ωB97M-V//r2SCAN+rVV10 run on amorphous Al₂O₃ with 7.2 OH per 100 Å² of surface, reaction APTES → C9H22NO3Si* + H* (by N-H scission; APTES = (3-aminopropyl)triethoxysilane), cell footprint 1.11 nm² (remark: not checked against measurements; one patch of a glass that a learned potential made; the slab has a lower form) finished: reaction energy from the separated reactants to the adsorbed products = -1.10 eV
PBE0-D3(BJ) on r2SCAN+rVV10 geometries run on Hf₂Si₂O₅N₂ glass, reaction Hf-O + HF → Hf-F + H-O of one molecule with one Hf-O bond, single site selected for low ETS, d(Hf–O) = 2.04 Å, attacked Hf bonded to 2 N + 3 O, leaving O to 3 Hf, ∠Hf–O–Hf = 100° and 143° from this bond (remark: the same calculation in r2SCAN+rVV10 missed its lab check on reaction energies; a learned potential made the glass; the search is unsure in glasses with a metal; the attacked bond doesn't fully break) finished: ΔE_rxn (vs. free molecule + empty glass, negative = favourable) = -0.92 eV
rev-vdW-DF2 run on surface reaction NH(ads) → H(ads) + N(ads) on Ru(0001) (remark: not checked against measurements) finished: surface reaction energy ΔE, each adsorbate in its own cell = -0.18 eV
PBE0-D3(BJ) on r2SCAN+rVV10 geometries run on SiO₂ glass, reaction Si-O + CH3OH → Si-OCH3 + H-O of one molecule with one Si-O bond, one scissile bond of 1.63 Å selected for a low-lying transition state, with 4 O around the target Si and 2 Si around the leaving O, whose other bond is at 125° to it (remark: the same calculation in r2SCAN+rVV10 missed its lab check on reaction energies; a learned potential made the glass) finished: ΔE_rxn (vs. free molecule + empty glass, negative = favourable) = -0.72 eV
RPBE//rev-vdW-DF2 run on the reaction CO2* → CO* + O* on Mo(110) precovered with 7.1 CO per nm², 1.12 nm² cell (remark: not checked against measurements) finished: surface reaction energy ΔE, each adsorbate in its own cell = -1.45 eV
optB88-vdW//rev-vdW-DF2 run on the reaction Ir(MeCp)(cod)* + H* → Ir(cod)* + MeCpH* on Ir(211), MeCpH: 1-methylcyclopentadiene, cod: 1,5-cyclooctadiene (remark: this method puts whole depositions too far uphill) finished: surface reaction energy ΔE, each adsorbate in its own cell = -1.37 eV
RPBE//rev-vdW-DF2 run on elementary step *SiN → *N + *Si on the Si-terminated tetragonal MoSi₂(112) surface (remark: not checked against measurements; the surface itself rearranges) finished: surface reaction energy ΔE, each adsorbate in its own cell = -0.04 eV
r2SCAN+rVV10 run on otherwise H-terminated Si(001)-(2×1), reaction SbH3(g) → SbH2* + H* (dissociative adsorption) at neighbouring atoms of two dimers in one row (bare Si and bare Si), cell cross-section 2.36 nm² parallel to the surface (remark: not checked against measurements) finished: product energy referenced to the separated reactants = -2.86 eV